Simulation summary

1. amorphous HfO2 with 6.7 OH/nm², tetrakis(dimethylamido)hafnium adsorbed on a full inhibitor layer of 1-octanethiol (bound by OctSH + OH* → C8H17S* + H2O; 4.2 per nm²), less one molecule per cell,, supercell area of 1.19 nm²: rev-vdW-DF2//r2SCAN+rVV10 (remark: not checked against measurements; one patch of a glass that a learned potential made) molecular adsorption energy (negative if bound) -0.70 eV
2. bare Cu(111) slab, reaction HfCl4 → HfCl3* + Cl* at a full inhibitor layer of 1,3-diisopropylimidazol-2-ylidene (bound by IiPr → IiPr*; 1.3 per nm²), less one molecule per cell,, supercell area of 1.48 nm²: optB88-vdW//r2SCAN+rVV10 (remark: not checked against measurements) transition-state energy (relative to the separated reactants) -1.05 eV, activation barrier (from the adsorbed state) 0.20 eV, shift of the transition-state energy by the inhibitor (inhibited less uninhibited surface, each at its best site) -0.34 eV, reaction energy (from the separated reactants to the adsorbed products) -1.13 eV
3. clean TiN(100), reaction C4H3S* + H2 → thiophene + H* at a full inhibitor layer of thiophene (bound by thiophene → C4H3S* + ½ H2; 3.9 per nm²), in-plane cell area 1.78 nm², pressure of the gas 10 Pa: transition-state theory on rev-vdW-DF2//r2SCAN+rVV10 (remark: r2SCAN+rVV10 missed its lab check on layers' densities and losses; other bonds change too) Arrhenius activation energy of desorption of the gaseous product (250 °C) 0.75 eV, log10 of the rate constant of desorption of the gaseous product in s⁻¹ (250 °C) 9.7
4. amorphous SiO2 with 4.1 OH per nm², reaction O-H* + RuCpEt(CO)2 → O-Ru(C5H5)(CO)2* + C2H6 (RuCpEt(CO)2 = dicarbonyl(cyclopentadienyl)(ethyl)ruthenium) at a full inhibitor layer of acetic acid (bound by AcOH + OH* → C2H3O2* + H2O; 3.4 per nm²), 1.45 nm² cell, gas at 10 Pa: transition-state theory on optB88-vdW//r2SCAN+rVV10 (remark: not checked against measurements; a higher saddle may lie on the way; a spectator ligand has slipped on or left its metal; an unconfirmed saddle; one patch of a glass that a learned potential made; the slab has a lower form; with estimated vibrations) log10 of the rate constant of the reaction from the adsorbed state in s⁻¹ (250 °C) -17.0
5. bare Ru(0001), tris(acetylacetonato)ruthenium adsorbed on a full inhibitor layer of bis(dimethylamino)dimethylsilane (bound by SiMe2(NMe2)2 → SiC6H17N2* + ½ H2; 1.9 per nm²), 1.57 nm² cell: transition-state theory on r2SCAN+rVV10 (remark: not checked against measurements; with estimated vibrations) Arrhenius activation energy of molecular desorption (250 °C) 0.97 eV, log10 of the prefactor of molecular desorption in s⁻¹ (250 °C) 19.6, log10 of the rate constant of molecular desorption in s⁻¹ (150 °C) 8.0, log10 of the rate constant of molecular desorption in s⁻¹ (250 °C) 10.2, log10 of the rate constant of molecular desorption in s⁻¹ (350 °C) 11.7
6. bare W(110), WOCl4 adsorbed on a full inhibitor layer of aniline (bound by aniline → C6H6N* + ½ H2; 2.7 per nm²), 1.48 nm² cell: r2SCAN+rVV10 (remark: the adsorbed precursor is ionized, so this holds only at about one per cell) shortest distance from the molecule's Cl to an inhibitor's H 2.44 Å, height of the precursor's W above the undisturbed layer's top heavy atom 0.8 Å, net Bader charge of the adsorbed molecule -0.86 e
7. OH-covered wurtzite CoO(0001) (5.7 bridging OH/nm²) as a model for the native oxide on Co, reaction O-H* + RuCpEt(CO)2 → O-Ru(C5H5)(CO)2* + C2H6 (RuCpEt(CO)2 = dicarbonyl(cyclopentadienyl)(ethyl)ruthenium), in-plane cell area 1.40 nm², pressure of the gas 10 Pa: transition-state theory on rev-vdW-DF2//r2SCAN+rVV10 (remark: this method missed its lab check on sticking probabilities; this method nearly closes the oxide's gap; with estimated vibrations) log10 of the rate constant of the reaction from the adsorbed state in s⁻¹ (250 °C) -3.1